compound  symmetry  method  electronic permittivity  ionic permittivity  refractive index  birefringence  reflectance below the gap  electronic polarisability [Å³ per formula unit]
tetragonal Zn₄BeS₅  I4̄m2, tetragonal  r2SCAN meta-GGA  5.34  3.05  2.31  0.013  0.157  26.1